First-principles data

- cubic lead zirconate in Pm-3m, cubic: DFT (PBEsol) formation energy -2.54 eV/atom
- CGe2O2 in I-4m2, tetragonal: SevenNet-l3i5+D3(BJ) (machine-learned potential) (remark: doubtful: it relaxed to a cell whose proportions differ from the given one's by over 8%) formation energy -0.70 eV/atom
- Ge3Hf3N8 in R-3m, rhombohedral: PET-OMAD-S (machine-learned potential) formation energy -0.84 eV/atom
- SnGe in F-43m: DFT (LDA) (remark: doubtful: it includes the strain energy of another functional's geometry) formation energy 0.04 eV/atom
- tantalum niobium carbide (Ta2NbC3) in P-62c, hexagonal: DFT (r2SCAN) formation energy -0.20 eV/atom
- C2FeMg2Ni4Rh in I4/mmm, tetragonal: DFT (PBEsol) formation energy -0.17 eV/atom
- Ag2As2CdHgS6 in P1, triclinic: rVV10 (remark: doubtful: it includes the strain energy of another functional's geometry) formation energy -0.29 eV/atom
- copper tin oxide (CuSnO2) in P4mm, tetragonal: PBE+D3(BJ) formation energy -0.82 eV/atom
- dinickel germanide in P63/mmc, hexagonal: DFT (PBEsol) formation energy -0.34 eV/atom [lab value: Ni2Ge (Pnma): formation enthalpy = -26.3 kcal/mol, or -0.38 eV/atom (298 K)]
- magnesium mercury sulfide (MgHg5S6) in Cm, monoclinic: DFT (PBE) formation energy -0.36 eV/atom
- AuBe in P213: PET-OMat-S (machine-learned potential) formation energy -0.19 eV/atom
- ScAlO3 in R32: DFT (LDA) (remark: doubtful: it includes the strain energy of another functional's geometry) formation energy -3.62 eV/atom
- Br2InP2V in Pm, monoclinic: DFT (r2SCAN) (remark: doubtful: it includes the strain energy of another functional's geometry) formation energy -0.35 eV/atom
- tin hafnium titanium oxide (Sn3HfTi2O9) in P4mm, tetragonal: DFT (r2SCAN) (remark: doubtful: it includes the strain energy of another functional's geometry) formation energy -2.56 eV/atom
- iron cobalt boride (FeCoB2) in Pmn21, orthorhombic: DFT (PBEsol) (remark: doubtful: it includes the strain energy of another functional's geometry) formation energy -0.47 eV/atom
- Ag2GeMnSe4 in I-42m, tetragonal: DFT (PBEsol) (remark: not the ground state) formation energy -0.06 eV/atom